compound & space group & case & method & result & measured \\
\hline
ScMo$_5$ & Cmmm & - & r²SCAN & unit-cell edge length a 4.460 Å; unit-cell edge length b 9.674 Å; c-axis lattice parameter 4.507 Å; mass per unit volume 8.962 g/cm3; average nearest-neighbor distance ⟨d$_{NN}$⟩ 2.711 Å & - \\
Cd4ZnS4Se & R3m & - & r²SCAN & unit-cell edge length a 4.123 Å; c-axis lattice parameter 50.63 Å; mass per unit volume 4.828 g/cm3; average nearest-neighbor distance ⟨d$_{NN}$⟩ 2.492 Å & - \\
Li$_5$CuO$_4$ & C2/m & - & r²SCAN & unit-cell edge length a 4.612 Å; unit-cell edge length b 9.124 Å; c-axis lattice parameter 4.604 Å; mass per unit volume 2.881 g/cm3; average nearest-neighbor distance ⟨d$_{NN}$⟩ 1.889 Å; lattice parameter β (conventional cell) 105.1 ° & - \\
IO$_2$F & Cc & under biaxial strain of +2% in the (010) plane & rVV10 & unit-cell edge length a 8.648 Å; unit-cell edge length b 5.411 Å; c-axis lattice parameter 5.927 Å; mass per unit volume 4.533 g/cm3; average nearest-neighbor distance ⟨d$_{NN}$⟩ 1.883 Å; shortest bond length from O to its first coordination sphere 1.790 Å & - \\
Ir$_2$PtNi & I$\bar{4}$m2 & under biaxial strain of +1.5% in the (001) plane & r²SCAN & unit-cell edge length a 3.843 Å; c-axis lattice parameter 7.477 Å; mass per unit volume 19.19 g/cm3; average nearest-neighbor distance ⟨d$_{NN}$⟩ 2.681 Å; shortest bond length from Ni to its first coordination sphere 2.681 Å; longest center-to-vertex distance in the Ni coordination polyhedron 2.718 Å & - \\
inverse Heusler Mn$_2$RuSn & - & under biaxial strain of -0.5% in the (111) plane & r²SCAN & unit-cell edge length a 6.296 Å; mass per unit volume 8.776 g/cm3; average nearest-neighbor distance ⟨d$_{NN}$⟩ 2.720 Å; shortest bond length from Sn to its first coordination sphere 2.723 Å; longest center-to-vertex distance in the Sn coordination polyhedron 2.736 Å; strain component in the direction normal to (111) 0.285 % & - \\
SnO$_2$ & P2$_1$ & - & r²SCAN & unit-cell edge length a 5.430 Å; unit-cell edge length b 9.640 Å; c-axis lattice parameter 5.757 Å; mass per unit volume 3.755 g/cm3; average nearest-neighbor distance ⟨d$_{NN}$⟩ 1.930 Å; lattice parameter β (conventional cell) 117.8 ° & SnO2 (P42/mnm): density = 6.99 g/cm³ \\
Zr$_3$Zn & Pmmm & - & GGA-PBEsol & unit-cell edge length a 3.122 Å; unit-cell edge length b 3.838 Å; c-axis lattice parameter 6.614 Å; mass per unit volume 7.103 g/cm3; average nearest-neighbor distance ⟨d$_{NN}$⟩ 2.946 Å & - \\